1. half-Heusler HfPtGe in F-43m, temperature: 300: r2SCAN meta-GGA c-axis phonon thermal conductivity κph at T = 300 K (Boltzmann transport equation, r²SCAN meta-GGA) 18.57 W m-1 K-1, κL(isotopically pure)/κL(natural) − 1 (r2SCAN, 300 K) 3.1 %
2. silver(I,III) oxide (AgO) in No. 131: r2SCAN meta-GGA magnetization M 0.00 μB/atom
3. Na2PrAsSeS3 in P21: r2SCAN+rVV10 density ρ 3.76 g/cc, energy above the lowest-energy combination of other phases 48 meV per atom
4. BiFe2O6Sb in No. 146: r2SCAN+U, with HSE06's ε∞ static εr 23.6
5. C4N2Ta3Ti3 in No. 164, spin-orbit: if heavy: Eliashberg theory (on r2SCAN's linear response, with PBEsol's spin-orbit correction) isotropic Eliashberg Tc 9.0 K, anisotropic Eliashberg Tc with the r2SCAN functional (incl. SOC correction, if any) 9.4 K, dimensionless e-ph coupling constant 0.74, r2SCAN logarithmically averaged phonon energy ħω_log, with the spin-orbit coupling correction if any 28.2 meV, linear specific heat coefficient γel (r2SCAN, incl. any SOC correction) 16.72 mJ/(mol K²), intrinsic London penetration depth from r²SCAN, with any correction for spin-orbit coupling 38 nm
6. In5SbTe4 in I4/mmm: r2SCAN+rVV10, from the Fermi surface average unscreened plasma frequency 5.79 eV
7. AlTi2AsO8 in C222, temperature: 300, mass of: Al, mass: 69.7: Boltzmann equation in the hybrid HSE06, with Al's mass set to 69.7 coherence fraction κC/κL at 300 K (HSE06 phonon BTE, one element's mass changed) 2.76 %, four-phonon scattering fraction for heat-carrying phonons at 300 K (BTE, HSE06, one element's mass changed) 4.2 %, MFP above which phonons carry half of the heat at 300 K (HSE06 Boltzmann transport, mass of one element altered) 57.8 nm, a-axis lattice thermal conductivity at 300 K (BTE, HSE06, atomic mass of one element modified) 16.19 W m-1 K-1, b-axis lattice thermal conductivity κ_lat at 300 K with mass substitution on one element (HSE06, phonon BTE) 16.10 W m-1 K-1, lattice thermal conductivity along the c axis at 300 K (BTE, HSE06) with the atomic mass of one element altered 16.99 W m-1 K-1
8. Lu3NaO12Rb4Ta2 in No. 18: r2SCANh, of the electrons alone, at long wavelengths optical refractive index 1.775, n_max − n_min 0.156
9. BVO (BiVO4) in No. 60: r2SCAN+U density ρ 6.74 g/cc, energy above the lowest-energy combination of other phases 8 meV per atom [expt.: density 6.57 g/cm³ (pucherite, calculated from X-ray cell)]
10. silicon carbide (SiC) in No. 164: TASK theoretical difference between the minimum direct gap and the fundamental gap with the TASK functional 1.68 eV
11. Pd2Pt in Pnma: optB86b-vdW magnetization M 0.00 μB/atom
12. BeCdP4Sn2 in No. 82: a model fitted to full electron-phonon transport (PBEsol, on bands fitted to HSE06's, with spin-orbit coupling) (S²σ)_max for electrons 26 μW/(cm K²)